Compound & Symmetry & System & Method & Remark & Result \\
\hline
LiCoF₄ & P2₁/c, no. 14 & +2% uniaxial strain along [100] & MACE-MPA-0 (machine-learned potential) & not the ground state & ΔE vs. the undeformed cell 0.687 meV/atom; axial stress under uniaxial loading (tensile positive) 0.881 GPa \\
Al₂CTe & R3m, no. 160 & +1.5% shear strain between [1-100] and [0001] & PET-OMat-S (machine-learned potential) & - & ΔE vs. the undeformed cell 0.228 meV/atom; τ 0.266 GPa \\
Sr₃CuFe₂O₆ & P4/mmm, no. 123 & +1.6% biaxial strain in the (001) plane, other dimensions held & PBEsol & doubtful & ΔE vs. the undeformed cell 5.837 meV/atom \\
Pb₄SSe₂Te & C2/m, no. 12 & -1% uniaxial strain along [010] & PBEsol & - & ΔE vs. the undeformed cell 0.521 meV/atom; axial stress under uniaxial loading (tensile positive) -0.563 GPa \\
SnSi₂CGe₂ & P3m1, no. 156 & +1% biaxial strain in the (0001) plane & LDA & - & ΔE vs. the undeformed cell 2.669 meV/atom; mean in-plane stress σ_∥ (positive = tensile) 2.241 GPa \\
trigonal Se & P3₁21, no. 152 & +2% uniaxial strain along [11-20], other dimensions held & r2SCAN+D3(BJ) & - & ΔE vs. the undeformed cell 0.484 meV/atom; axial stress under uniaxial loading (tensile positive) 0.368 GPa \\
Pt₃Sb & I4/mmm, no. 139 & +2.25% shear strain between [100] and [001] & PBEsol & - & ΔE vs. the undeformed cell 1.470 meV/atom; τ 1.224 GPa \\
AgCu₂Ga & P4/mmm, no. 123 & +3% biaxial strain in the (001) plane, other dimensions held & r2SCAN & doubtful & ΔE vs. the undeformed cell 18.40 meV/atom \\
Pb₂HfTiO₆ & I4/m, no. 87 & -0.8% biaxial strain in the (001) plane & PBE & - & ΔE vs. the undeformed cell 1.477 meV/atom; mean in-plane stress σ_∥ (positive = tensile) -2.219 GPa \\
ordered AlAs₀.₈Sb₀.₂ & R3m, no. 160 & -0.8% uniaxial strain along [0001] & GFN1-xTB (tight binding) & - & ΔE vs. the undeformed cell 0.416 meV/atom; axial stress under uniaxial loading (tensile positive) -0.744 GPa \\
MgGeO3 & Cm & +4.5% shear strain between [010] and [100] & rigid-ion Morse (force field) & - & ΔE vs. the undeformed cell 4.887 meV/atom; τ 3.192 GPa \\
15R-ZnS & - & +0.5% uniaxial strain along [1-100] & Stillinger-Weber (force field) & - & ΔE vs. the undeformed cell 0.090 meV/atom; axial stress under uniaxial loading (tensile positive) 0.297 GPa \\
MoSSe & P-6m2, no. 187 & +1.5% biaxial strain in the (0001) plane, other dimensions held & SevenNet-0+D3(BJ) (machine-learned potential) & - & ΔE vs. the undeformed cell 6.491 meV/atom; mean in-plane stress σ_∥ (positive = tensile) 3.612 GPa \\
InAl₂BP₄ & P3m1, no. 156 & +0.75% uniaxial strain along [0001] & GFN1-xTB (tight binding) & - & ΔE vs. the undeformed cell 0.520 meV/atom; axial stress under uniaxial loading (tensile positive) 1.107 GPa \\
ordered W₀.₅Mo₀.₅ & Cmmm, no. 65 & +1.5% uniaxial strain along [001], other dimensions held & MACE-MPA-0 (machine-learned potential) & - & ΔE vs. the undeformed cell 5.440 meV/atom; axial stress under uniaxial loading (tensile positive) 7.144 GPa \\
TiVO₄ & I-4m2, no. 119 & +3.6% biaxial strain in the (001) plane, other dimensions held & PET-OMat-S (machine-learned potential) & - & ΔE vs. the undeformed cell 35.75 meV/atom; mean in-plane stress σ_∥ (positive = tensile) 12.40 GPa \\
ordered Hf₀.₅Zr₀.₅O₂ & P-4m2, no. 115 & +1.5% biaxial strain in the (001) plane, other dimensions held & PBE & - & ΔE vs. the undeformed cell 8.959 meV/atom; mean in-plane stress σ_∥ (positive = tensile) 8.246 GPa \\
monoclinic GaAlO₃ & C2/m, no. 12 & -0.75% biaxial strain in the (001) plane & PBEsol & - & ΔE vs. the undeformed cell 1.514 meV/atom \\
TaNbCo3Cu3 & P-6m2 & +2.4% biaxial strain in the (11-20) plane & MACE-MPA-0 (machine-learned potential) & - & ΔE vs. the undeformed cell 14.25 meV/atom; mean in-plane stress σ_∥ (positive = tensile) 7.369 GPa \\
NbSe₂ & - & sheet, +0.75% biaxial strain in its plane & MACE-MPA-0 (machine-learned potential) & - & ΔE vs. the undeformed cell 1.116 meV/atom; average in-plane stress (tensile positive) 0.668 N/m \\
tetradymite-type Sb₂SeTe₂ & - & -0.8% biaxial strain in the (0001) plane & PBE+D3(BJ) & - & ΔE vs. the undeformed cell 0.955 meV/atom; mean in-plane stress σ_∥ (positive = tensile) -0.641 GPa \\
orthorhombic perovskite BaTiO₃ & - & -1% biaxial strain in the (001) plane & PET-OMAD-S (machine-learned potential) & - & ΔE vs. the undeformed cell 2.728 meV/atom; mean in-plane stress σ_∥ (positive = tensile) -3.492 GPa \\
K₂GeAs₂ & Ibam, no. 72 & +3% biaxial strain in the (001) plane, other dimensions held & MACE-MPA-0 (machine-learned potential) & - & ΔE vs. the undeformed cell 9.485 meV/atom; mean in-plane stress σ_∥ (positive = tensile) 1.417 GPa \\
Al4PAs2Sb & R3m & -0.5% uniaxial strain along [0001] & GFN1-xTB (tight binding) & - & ΔE vs. the undeformed cell 0.182 meV/atom; axial stress under uniaxial loading (tensile positive) -0.523 GPa \\